We ran r2SCAN+rVV10 on TlIn4Cl5 (I4/m) and found that its electron band mass is 0.32 mₑ.
We ran r2SCAN+rVV10 on C34H20 (C2) and found that its electron band mass is 6.90 mₑ.
When RaSr2Po3 (P-3m1) is calculated with r2SCAN+rVV10, the electron band mass is 0.37 mₑ.
When Bi2NpO6 (Pnnm) is calculated with r2SCAN, the electron band mass is 6.70 mₑ.
We ran r2SCAN on Ba2Ag2ZnO2Se2 (I4/mmm) and found that its electron band mass is 0.18 mₑ.
When Rb2Mn3Se4 (Ibam) is calculated with r2SCAN+rVV10, the electron band mass is 4.20 mₑ.
When La3MgAlS7 (P63) is calculated with r2SCAN, the electron band mass is 1.20 mₑ.
When NiHCl4 (P-1) is calculated with r2SCAN+U+rVV10, the electron band mass is 11.00 mₑ.
We ran r2SCAN+U on CoP4O12 (P-1) and found that its electron band mass is 5.50 mₑ.
When MgSnN2 (I-42d) is calculated with r2SCAN, the electron band mass is 0.18 mₑ.
We ran r2SCAN on La3Bi5O12 (I-43m) and found that its electron band mass is 3.20 mₑ.
When Ca3MnBr2Cl6 (C2/m) is calculated with r2SCAN+U+rVV10, the electron band mass is 0.92 mₑ.